Computed values

Formula  Symmetry  Case  Method  Remark  Result
Cu  Fm-3m  Ti-O pair (Ti on Cu's site and interstitial O), 108-site supercell  r²SCAN  not checked against measurements  binding energy (of the most stable configuration found, positive if they attract) 1.327 eV
single Rh atom on suspended pristine single-layer h-BN, 6% biaxial tension applied  -  -  r2SCAN+rVV10  this method missed its lab check  binding energy (at its deepest site, against the free atom, positive if bound) 1.49 eV; energy relative to the free atom (at the transition state for passing through) 1.80 eV; energy relative to bulk Rh (at its deepest site) 4.30 eV; energy relative to bulk Rh (at the transition state for passing through) 7.58 eV
single Ca atom on suspended 1H-MoS₂ monolayer with a 21.8° 5-7 tilt grain boundary having S-S bonds  -  -  RPBE on r2SCAN+rVV10 geometries  the same calculation in r2SCAN+rVV10 missed its lab check  binding energy (at its deepest site, against the free atom, positive if bound) 3.15 eV; energy relative to the free atom (at the transition state for passing through) -0.07 eV; energy relative to an adatom on the pristine sheet (at its deepest site) -2.40 eV; energy relative to an adatom on the pristine sheet (at the transition state for passing through) 0.68 eV
Al (aluminium)  Fm3̄m  interstitial oxygen paired with off-centre substitutional sulfur on the aluminum site, 108-site supercell, O–S distance 2.79 Å, no shared host neighbors, O coordinated by 3 Al and S by 3 Al  RPBE on rescaled r2SCAN geometries  not checked against measurements; takes r2SCAN's k-mesh correction, which is too large for this functional; may include binding to the vacancy beside S  binding energy (positive if they attract) 0.153 eV
one In atom on free-standing monolayer 1T-PtSe2 with one Se vacancy in the upper face  -  -  rev-vdW-DF2 on r2SCAN+rVV10 geometries  the same calculation in r2SCAN+rVV10 missed its lab check; may not be converged  binding energy (at its deepest site, against the free atom, positive if bound) 2.54 eV; energy relative to an adatom on the pristine sheet (at its deepest site) -0.88 eV
Ir adatom on freestanding perfect graphene, biaxially stretched by 4%  -  -  HSE06+rVV10 on r2SCAN+rVV10 geometries  the same calculation in r2SCAN+rVV10 missed its lab check  binding energy (at its deepest site, against the free atom, positive if bound) 1.55 eV; energy relative to the free atom (at the transition state for passing through) 3.31 eV
one Ni atom on unsupported monolayer h-BN with a four-atom pore (one N and its three neighbours missing)  -  -  rev-vdW-DF2 on r2SCAN+rVV10 geometries  the same calculation in r2SCAN+rVV10 missed its lab check  binding energy (at its deepest site, against the free atom, positive if bound) 6.02 eV; energy relative to the free atom (at the transition state for passing through) -5.99 eV; energy relative to an adatom on the pristine sheet (at its deepest site) -4.91 eV; energy relative to an adatom on the pristine sheet (at the transition state for passing through) -4.88 eV
one Y atom on unsupported monolayer h-BN with a four-atom pore (one B and its three neighbours missing)  -  -  r2SCAN+rVV10  this method missed its lab check  binding energy (at its deepest site, against the free atom, positive if bound) 2.83 eV; energy relative to the free atom (at the transition state for passing through) -2.78 eV; energy relative to bulk Y (at its deepest site) 1.50 eV; energy relative to bulk Y (at the transition state for passing through) 1.56 eV; energy relative to an adatom on the pristine sheet (at its deepest site) -2.22 eV; energy relative to an adatom on the pristine sheet (at the transition state for passing through) -2.16 eV